Computed values

N on O's site with added F near the interface of amorphous Al2O3 on amorphous InGaZnO4, 6.5 Å into the amorphous InGaZnO4 from interface 1 | DFT (r2SCAN) (remark: one site in one model; includes a wider rearrangement of the stack; an unsure charge correction; its depth differs with its charge; not checked against measurements) | binding energy (positive if bound) relative to interstitial F 6.3 Å into the amorphous InGaZnO4 (Fermi level at the VBM of amorphous InGaZnO4): 1.90 eV | binding energy (positive if bound) relative to interstitial F 6.3 Å into the amorphous InGaZnO4 (Fermi level at mid-gap of amorphous InGaZnO4): 1.17 eV